The vacancy–F complex (V_C–F_C) in 4H-carborundum (4H polytype, charge -1, on the C site with 4 Si at 1.89 Å, atom: F with 1 Si at 1.62 Å, part of the defect) was studied in r2SCAN, where its ground-state Bader charge of F equals -0.94 e.
An F atom (bonded to Mo, and to Al of the surface; F-Mo 2.21 Å, F-surface Al 1.78 Å; one of 2 alike) of intact adsorbed MoF6 on bare NiAl(110) surface (at a coverage of 1.08/nm²) was studied in r²SCAN on r²SCAN+rVV10 geometries (remark: partly dissociated, with a bond stretched by over 18%), where its ground-state Bader charge of F equals -0.83 e, its Bader atomic charge q(F) in the core-hole final state, hole charge counted equals -0.10 e and its Bader electron gain ΔN of the adsorbate in response to core ionization (overestimates the transferred charge) equals 0.52.
Within r²SCAN on r²SCAN+rVV10 geometries, an F atom (bonded to W; one of 4 alike) of intact adsorbed WF6 on bare α-Al2O3(0001) (coverage 0.73 per nm²) (remark: partly dissociated, with a bond stretched by over 18%; at best metastable, as a reacted form is lower; a bond of the surface opens) is found to have a ground-state Bader charge of F of -0.58 e and a full span of initial-state F 1s XPS shifts within the set of like atoms (highest − lowest) of 0.60 eV.
Within r²SCAN on r²SCAN+rVV10 geometries, an F atom (bonded to C; one of 4 alike) of gaseous tetrafluoroethylene (C2F4) (single molecule in vacuum) is found to have a ground-state Bader charge of F of -0.65 e and a Bader atomic charge q(F) in the core-hole final state, hole charge counted of 0.09 e.
Within r²SCAN on r²SCAN+rVV10 geometries, an F atom (bonded to Si of the surface; one of 3 alike) of reacted SF6 (split into F3S (on Si) and 3 × F (on Si)) on bare Si(100) in the p(2×2) buckled-dimer reconstruction (at a coverage of 0.85/nm²) (remark: other products may be lower) is found to have a ground-state Bader charge of F of -0.85 e, a Bader atomic charge q(F) in the core-hole final state, hole charge counted of -0.05 e and a Bader electron gain ΔN of the adsorbate in response to core ionization (overestimates the transferred charge) of 0.15.
The F–C complex (F_O–C_O) in monoclinic hafnium zirconate (HfZrO4) [Pc, #7] (polar orthorhombic phase, Hf and Zr in alternate (001) planes, charge -1, on the O site with 2 Hf at 2.12 to 2.24 Å and 2 Zr at 2.15 to 2.26 Å and the O site with 2 Zr at 2.03 to 2.16 Å and 1 Hf at 2.13 Å, atom: F with 2 Zr at 2.09 to 2.37 Å, 1 Hf at 2.27 Å, 1 C at 2.59 Å and 3 O at 2.66 to 2.69 Å, part of the defect) was studied in r2SCAN, where its ground-state Bader charge of F equals -0.81 e.
The vacancy–F complex (V_O–F_O) in sinoite (disilicon dinitride oxide) (charge -1, atom: F with 1 Si at 1.77 Å, part of the defect) was studied in r2SCAN, where its ground-state Bader charge of F equals -0.89 e.
A surface F atom (bonded to Hf, and to In of the adsorbate; 0.1 Å above the adsorbate-free surface's top heavy atom; one of 2 alike) beside reacted InMe3 (split into C2H6In (on F) and CH3 (on Hf)) on fluorinated m-HfO2(-111) at a coverage of 18.3 F atoms nm⁻² (at a coverage of 0.76/nm²) was studied in r²SCAN on r²SCAN+rVV10 geometries (remark: the surface is metastable, as it has a lower form; other products may be lower), where its ground-state Bader charge of F equals -0.73 e, its Bader atomic charge q(F) in the core-hole final state, hole charge counted equals 0.00 e and its full span of initial-state F 1s XPS shifts within the set of like atoms (highest − lowest) equals 0.11 eV.
An F atom (bonded to Al of the surface) of reacted CF2 (split into CF (on Al) and F (on Al)) on bare Al(111) (coverage 0.91 per nm²) was studied in r²SCAN on r²SCAN+rVV10 geometries (remark: other products may be lower), where its ground-state Bader charge of F equals -0.89 e, its Bader atomic charge q(F) in the core-hole final state, hole charge counted equals -0.08 e and its Bader electron gain ΔN of the adsorbate in response to core ionization (overestimates the transferred charge) equals 0.23.
An F atom (in F5Mo; bonded to Mo; 4.0 Å above the adsorbate-free surface's top heavy atom) of reacted MoF6 (split into F5H2MoN (with NH2 from the slab, with no bond to the surface) and F (on Si)) on (0001) surface of β-Si3N4 with NH2 and NH coverages of 6.0 and 6.0 nm⁻² (at a coverage of 0.67/nm²) was studied in r²SCAN on r²SCAN+rVV10 geometries (remark: other products may be lower), where its ground-state Bader charge of F equals -0.58 e.
an extra F atom in amorphous WN (in one cell, at the highest saddle of the easiest endless path, with nearby atoms W 1.99, W 2.13, W 2.14, N 2.26, N 2.27 Å away) was studied in r2SCAN (remark: a learned potential made the glass), where its F net atomic charge (Bader partitioning) equals -0.75 e, its approximate partial volume of F equals 12.0 Å3 and its Δr_max over all host atoms (found for N) equals 1.57 Å.
Within r²SCAN on r²SCAN+rVV10 geometries, an F atom (in CHF3, which has no bond to the surface; bonded to C; one of 3 alike) of reacted CF3 (turned into CHF3 (with H from the slab, with no bond to the surface)) on Ru(0001) with 1 ML of H in fcc sites (at a coverage of 0.99/nm²) (remark: other products may be lower) is found to have a ground-state Bader charge of F of -0.67 e, a Bader atomic charge q(F) in the core-hole final state, hole charge counted of 0.05 e and a Bader electron gain ΔN of the adsorbate in response to core ionization (overestimates the transferred charge) of 0.14.
Al on Si's site next to F on O's site in α-quartz SiO2 [P3221] (charge 0, atom: F with 1 Si at 1.66 Å and 1 Al at 1.89 Å, part of the defect) was studied in r2SCAN, where its ground-state Bader charge of F equals -0.88 e.
An F atom (bonded to Br; F-Br 1.74 Å) of gaseous bromine trifluoride (BrF3) (isolated molecule) was studied in r²SCAN on r²SCAN+rVV10 geometries, where its ground-state Bader charge of F equals -0.45 e and its Bader atomic charge q(F) in the core-hole final state, hole charge counted equals 0.11 e.
Within r²SCAN on r²SCAN+rVV10 geometries, an F atom (bonded to P of the surface) of reacted XeF2 (split into Xe (with no bond to the surface), F (on P) and F (on In)) on bare InP(110) surface (at a coverage of 0.68/nm²) (remark: other products may be lower) is found to have a ground-state Bader charge of F of -0.81 e, a Bader atomic charge q(F) in the core-hole final state, hole charge counted of -0.05 e and a Bader electron gain ΔN of the adsorbate in response to core ionization (overestimates the transferred charge) of 0.20.
The F–Al complex (F_O–Al_Ga) in beta-gallium sesquioxide [C2/m, #12] (charge +1, on the Ga site with 6 O at 1.94 to 2.07 Å and the O site with 3 Ga at 1.84 to 1.94 Å, atom: F with 2 Ga at 1.95 to 2.25 Å and 1 Al at 2.02 Å, part of the defect) was studied in r2SCAN, where its ground-state Bader charge of F equals -0.83 e.
Within r²SCAN on r²SCAN+rVV10 geometries, an F atom (bonded to 3 Rh of the surface) of the adsorbed product of the step MoF6 → MoF5* + F* on bare (111)-oriented rhodium surface (at a coverage of 1.01/nm²) (remark: the product may have lower forms) is found to have a ground-state Bader charge of F of -0.62 e, a Bader atomic charge q(F) in the core-hole final state, hole charge counted of -0.04 e and a Bader electron gain ΔN of the adsorbate in response to core ionization (overestimates the transferred charge) of 0.47.
one additional F atom incorporated in an amorphous TiSi matrix (in one cell, at the highest saddle of the easiest endless path, with nearby atoms Ti 2.10, Ti 2.12, Ti 2.19, Si 2.28 Å away) was studied in r2SCAN (remark: a learned potential made the glass), where its F net atomic charge (Bader partitioning) equals -0.89 e, its approximate partial volume of F equals 11.3 Å3 and its Δr_max over all host atoms (found for Si) equals 0.80 Å.
An F atom (bonded to C; one of 2 alike) of intact adsorbed CF2 on InGaZnO4 (amorphous, bare surface) (at a coverage of 0.86/nm²) was studied in r²SCAN on r²SCAN+rVV10 geometries (remark: one small patch, and a learned potential made the glass; at best metastable, as a reacted form is lower; a bond of the surface opens), where its ground-state Bader charge of F equals -0.67 e, its Bader atomic charge q(F) in the core-hole final state, hole charge counted equals 0.04 e, its Bader electron gain ΔN of the adsorbate in response to core ionization (overestimates the transferred charge) equals 0.35 and its full span of initial-state F 1s XPS shifts within the set of like atoms (highest − lowest) equals 0.25 eV.
A surface F atom (bonded to Hf of the adsorbate; level with the adsorbate-free surface's top heavy atom) beside reacted HfCl4 (split into Cl3Hf (on F, O and Zn) and Cl (on Zn)) on fluorinated wurtzite ZnO(10-10), with 11.9 F per nm² (at a coverage of 0.75/nm²) was studied in r²SCAN on r²SCAN+rVV10 geometries (remark: the surface is metastable, as it has a lower form; other products may be lower), where its ground-state Bader charge of F equals -0.73 e and its Bader atomic charge q(F) in the core-hole final state, hole charge counted equals 0.00 e.
An F atom (bonded to Si of the surface; one of 3 alike) of reacted NF3 (split into N (on Co and Si) and 3 × F (on Si)) on clean Si-Co-Si trilayer-terminated CoSi2(111) (at a coverage of 0.91/nm²) was studied in r²SCAN on r²SCAN+rVV10 geometries (remark: other products may be lower), where its ground-state Bader charge of F equals -0.85 e, its Bader atomic charge q(F) in the core-hole final state, hole charge counted equals -0.08 e, its Bader electron gain ΔN of the adsorbate in response to core ionization (overestimates the transferred charge) equals 0.27 and its full span of initial-state F 1s XPS shifts within the set of like atoms (highest − lowest) equals 0.13 eV.
Within r2SCAN, F trapped at a vacancy of Al in tetragonal titanium monoaluminide (TiAl) [P4/mmm, #123] (fluorine with 4 Ti in its first coordination shell) (remark: run without spin, though r2SCAN would give the crystal moments) is found to have a partial charge on fluorine from Bader analysis of -0.87 e and a V_Bader(F) of 10.4 Å3.
An F atom (bonded to Mo, and to Co of the surface; one of 3 alike) of intact adsorbed MoF6 on bare (0001)-oriented cobalt surface (at a coverage of 1.19/nm²) was studied in r²SCAN on r²SCAN+rVV10 geometries (remark: at best metastable, as a reacted form is lower), where its ground-state Bader charge of F equals -0.69 e, its Bader atomic charge q(F) in the core-hole final state, hole charge counted equals -0.03 e, its Bader electron gain ΔN of the adsorbate in response to core ionization (overestimates the transferred charge) equals 0.68 and its full span of initial-state F 1s XPS shifts within the set of like atoms (highest − lowest) equals 0.18 eV.
An F atom (in C4F6, which has no bond to the surface; bonded to C; F-C 1.30 Å; one of 2 alike) of reacted octafluorocyclobutane (split into C4F6 (with no bond to the surface) and 2 × F (on Si)) on clean NiSi(010) slab (Miller indices referred to the Pnma cell with b shortest) (at a coverage of 0.89/nm²) was studied in r²SCAN on r²SCAN+rVV10 geometries (remark: the thin slab distorts; the surface is metastable, as it has a lower form; other products may be lower), where its ground-state Bader charge of F equals -0.66 e.